| Compound | Method | Remark | Segregation energy referenced to the identical defect in bulk NiAl (negative values favor segregation) [eV] |
|---|---|---|---|
| Ni self-interstitial diffusion along the Σ3 (112)[1-10] symmetric tilt GB in CsCl-type NiAl | r²SCAN | not checked against measurements | -1.19 |